DFT results

Calculations on an O atom (bonded to 1 Ga and 2 Zn at 1.85 to 1.93 Å) in amorphous InGaZnO_x (In/Ga/Zn molar ratio 1/3/2) (non-defective cell, melt-quench realization 2) with LAK on r2SCAN geometries (remark: such values missed their lab check; a learned potential made the glass) yield a C_Q(¹⁷O) of 3.94 MHz. With r2SCAN+rVV10, we obtain for a free-standing (100) slab of monoclinic (P21/c) Hf₀.₅Zr₀.₅O₂ with 6 cation layers (ordered in alternate Hf and Zr planes, surface peroxide formed by adding 1 O per face to a 27 Å² cell) (remark: not checked against measurements) a mean cation Bader charge Q_B in cation layer 1 from the higher-vacuum-level side of 2.58 e, a mean cation Bader charge Q_B in cation layer 2 from the higher-vacuum-level side of 2.65 e, a mean cation Bader charge Q_B in cation layer 3 from the higher-vacuum-level side of 2.66 e, a mean cation Bader charge Q_B in cation layer 4 from the higher-vacuum-level side of 2.66 e, a mean cation Bader charge Q_B in cation layer 5 from the higher-vacuum-level side of 2.66 e and a mean cation Bader charge Q_B in cation layer 6 from the higher-vacuum-level side of 2.59 e. With a mean-field microkinetic model on optB88-vdW//rev-vdW-DF2 (worse than guessing on published processes), we obtain for thermal ALD of CuAl2 on Al-terminated θ-CuAl2(001) from [CuI]3, then Al(C2H5)3 (doses: 10 Pa for 2 s then 100 Pa for 10 s, with 5 s purges) (remark: this model missed its lab check; growth from the precursor alone may be false; saturation is unsure, as dense layers rebuild the surface; self-limited growth, off the film's composition) a net Al GPC at 100 °C of 0.00 atoms/nm² and a net Cu GPC at 100 °C of 1.2 atoms/nm². Calculations on the CoO + I⁺ dissociation channel of the isolated, rearranged CoOI⁺ ion with ωB97M-V//ωB97X-D3(BJ) (remark: not checked against measurements; includes a large, rough spin-orbit shift; unsure, as CCSD(T) disagrees) yield a dissociation energy at 0 K of 3.73 eV. Calculations on vacant O site near the junction of HfO₂ with the (001) surface of Si (6.6 Å deep in a-HfO₂ on the lower Si(001) face, interface 2, 3 Hf neighbours) with TASK (remark: one site in one model; shallow levels aren't counted; a lower structure may be missing) yield a charge state stable for all Fermi levels in the Si band gap of 2 e. Calculations on a surface F atom (bonded to Si, and to Al of the adsorbate; 0.4 Å below the adsorbate-free surface's top heavy atom) beside intact adsorbed AlCl3 on α-cristobalite SiO2(101) with 4.9 F per nm² (coverage 0.61 per nm²) with r2SCAN+rVV10 yield a d_F-Si of 1.64 angstrom and a F–Al(ads) bond length of 1.98 angstrom. With HSE06 ΔSCF on r2SCAN geometries, we obtain for an O atom (neighbours Zn at 1.87 Å (which has 3 O), Zn at 2.00 Å (5 O), Zn at 2.01 Å (4 O), In at 2.26 Å (6 O); 3.16 Å from the defect) at an O vacancy (charge 0; the missing O was bonded to 1 In and 3 Zn; nearest metals Zn at 1.7 Å, Zn at 1.8 Å, In at 2.0 Å, Zn at 2.4 Å and In at 3.3 Å) in amorphous In-Zn-O with In:Zn = 1:3 (remark: not checked against measurements; a learned potential made the glass) a XPS chemical shift ΔE_b of the O 1s level relative to its mean in the defect-free film of 0.05 eV. Calculations on interstitial C at the (8 9̄ 1 5)/(4 3̄ 1̄ 1̄5) asymmetric grain boundary (86°) of hcp Ru (site ranked 17 of 84 by stability with a machine-learned interatomic potential (1 = most stable), 0.97 solute atoms/nm²) with r2SCAN meta-GGA (remark: not checked against measurements) yield an energy of segregation from the most favorable bulk Ru site (negative for exothermic segregation) of -1.18 eV. With ωB97X-D3(BJ), we obtain for the gas-phase silylation Al(CH3CH(CH3)O)(CH3)2 + SiH4 → Al(CH3CH(CH3)O)(SiH3)(CH3) + CH4 a length of the newly formed Al–Si bond in the first product of 2.44 angstrom, a Mayer bond index for the Al-Si bond formed in the first product of 0.92, a Hirshfeld charge of Al in the first product of 0.52 e, a length of the newly formed H–C bond in the second product of 1.10 angstrom and a H–C Mayer bond order in the second product (new bond) of 1.00. Calculations on H bound to the Nb vacancy in Nb₂N (P3̄1m) (H with 3 Nb and 1 N neighbors) with r2SCAN meta-GGA (remark: rough, from a coarse k-mesh) yield a relaxation volume of -3.8 Å^3. With r2SCAN on HSE06 geometries, we obtain for the O_{C}-O_{C} complex in 4H-SiC (P6₃mc) (4H polytype, charge +1, spin 1/2, on the hexagonal site of C and the hexagonal site of C, about C1 symmetry, nucleus: C with 4 Si at 1.85 to 1.90 Å, 4.93 Å from the atom with the most spin) (remark: this charge is never the stable one; in a test radical the isotropic part was over 25% off the all-electron value) an isotropic ¹³C hyperfine coupling constant of 21.2 MHz and a b(¹³C) (where A∥ = a + 2b) of 1.09 MHz. Calculations on SiCl₄/IrO₂(110), clean surface (0.83 intact molecules per nm²) with r2SCAN+rVV10 (remark: the thin slab distorts; at best metastable, as a reacted form is lower in r2SCAN+rVV10) yield a shortest bond length between an Cl atom of the adsorbate and an Ir atom of the surface of 2.44 angstrom and a maximum change in Si–Cl bond length upon adsorption of 0.052 angstrom. With PBEsol ΔSCF on r2SCAN+rVV10 geometries, we obtain for an Al atom (in C4H10Al; bonded to 2 C, and to 2 O of the surface) of the adsorbed product of the step O-H* + AlEt3 → O-AlEt2* + C2H6 on amorphous HfO₂ with a surface OH density of 6.7 nm⁻² (areal coverage of 0.84 per square nanometer) (remark: not checked against measurements; one small patch, and a learned potential made the glass; the product may have lower forms) an Al 2p3/2 core-level shift relative to Al bonded to 3 C in gas-phase AlEt3 of -1.97 eV. Calculations on the aqueous conversion of [Bi(HO2)2(H2O)4]⁺ (octahedral, singlet, ligand bound by 2 O, protonated at O ×2) to [Bi(HO2)2(H2O)6]⁺ (dodecahedral, singlet, ligand bound by 2 O, protonated at O ×2) (balanced by liquid water; ligand, in any protonation state: peroxide) with ωB97M-V/SMD//B3LYP-D4 with 12 explicit outer waters and a learned potential's vibrations (remark: not checked against measurements; unsure by about 10 kJ/mol) yield a standard-state Gibbs free energy change (25 °C) of 3.0 kJ mol⁻¹. With PBE0-D3(BJ)//ωB97X-D3(BJ), we obtain for the gas-phase dissociative ionization e⁻ + Ru(acac)2(CO)2 → Ru(acac)2(CO) + CO⁺ + 2 e⁻ (acac: acetylacetonato) (remark: not checked against measurements) a reaction threshold energy from thermochemistry at 0 K of 15.74 eV. With HSE06 on r2SCAN geometries, we obtain for an extra Zn atom in amorphous InGaZnO4 (Fermi level at mid-gap) (remark: not checked against measurements; a learned potential made the glass) an energetically favored charge state of 2 e. With rev-vdW-DF2, we obtain for the reaction SiH2N(C(CH3)(NCH3))(CH3)* → Me-amd* + SiH2* on Cu(111) (Me-amd: N,N'-dimethylacetamidinate) (remark: this method missed its lab check) an E_TS − E_IS, with the adsorbed reactant as initial state of 0.75 eV. Calculations on an isolated slab with 2 metal-atom layers built from bulk P42/nmc ZrO₂ in the (110) orientation (planes indexed using lattice constants 3.6, 3.6, 5.2 Å, after adsorption of 2 H₂O on each face of the 26 Å² cell) with r2SCAN on r2SCAN+rVV10 geometries (remark: not checked against measurements) yield a relative energy ΔE taking the bulk m-phase (P21/c) and isolated H₂O at 0 K as zero of -121.6 meV per cation and a ΔE_bulk of the parent phase relative to the m-phase (P21/c) of 79.8 meV per cation. With transition-state theory with Eckart tunneling on ωB97M-V//ωB97X-D3(BJ), we obtain for the gas-phase abstraction Ru(cymene)(tmm) + H → Ru(cyclo[C(CH(CH3)2)CHCHC(CH2)CHCH])(tmm) + H2 (cymene: p-cymene, tmm: trimethylenemethane) (remark: not checked against measurements) a log10 per-collision reaction probability (HPL, 100 °C) of -6.2, a log10 per-collision reaction probability (HPL, 200 °C) of -5.5, a log10 per-collision reaction probability (HPL, 300 °C) of -5.0 and a log10 per-collision reaction probability (HPL, 400 °C) of -4.6. Calculations on the gas-phase dissociative electron attachment e⁻ + SiMeCl3 → SiCl3⁻ + CH3 with ωB97M-V//ωB97X-D3(BJ) (remark: not checked against measurements) yield a reaction threshold energy from thermochemistry at 0 K of 1.05 eV. Calculations on a surface N atom (bonded to 3 Al, and to Ga of the adsorbate; 0.1 Å above the adsorbate-free surface's top heavy atom; one of 2 alike) beside reacted GaMe3 (split into CH3Ga (on Al and N) and 2 × CH3 (on Al)) on clean AlN(101̄0) surface (areal coverage of 1.08 per square nanometer) with PBEsol ΔSCF on r2SCAN+rVV10 geometries (remark: its lab check passed, but had no case like this; other products may be lower) yield an E_B(N 1s) (adsorbate-free surface E_vac = 0, calibrated to one experimental line) of 401.48 eV and a nitrogen 1s core-electron binding energy shift (ΔCEBE) from the same level in the substrate of 0.13 eV. Calculations on the aqueous oxidation of the Si-Si bond of Si(OH)-Si across the dimer of a nine-atom cage cut from Si(100) and capped with H (a cluster model of silicon) by HO2⁻ (with 3 extra water molecules treated explicitly, 1 mol L⁻¹ etchant, oxidation via a multistep mechanism) with B3LYP-D4/C-PCM (remark: this method missed its lab check) yield a Gibbs free energy increase at 25 °C between the two points that define the ωB97M-V barrier of 51.1 kJ mol⁻¹. With GGA-PBEsol, we obtain for brittle cleavage along a (0001) sheet of Si solutes occupying Co lattice sites in Co (P6₃/mmc) (silicon sheet concentration 4.78/nm², equivalent to 1 in every 4 primitive planar cells, neutral supercell, split at an interlayer distance of 1.98 Å and then relaxed, Si on the exposed face) a q_Bader(Si) of 0.15 e, a shortest Si-Co interatomic distance of 2.456 angstrom, a Si height above the topmost host atom of 0.05 angstrom and a local magnetic moment on Si of 0.06 μ_B. With ωB97M-V/SMD//B3LYP-D4 with 12 explicit outer waters, we obtain for the solution-phase equilibrium [Al(C₆H₆O₇)(H₂O)₃]⁺ ⇄ [Al(C₆H₅O₇)(H₂O)₃] + H⁺ (solvent: water) (ligand, in any protonation state: citrate) (remark: this method missed its lab check; the method's mean absolute error on like measurements is 1.6 log units) an acidity constant pK_a at 25 °C of 3.5 and a ΔG° of reaction at 25 °C of 20.1 kJ mol⁻¹.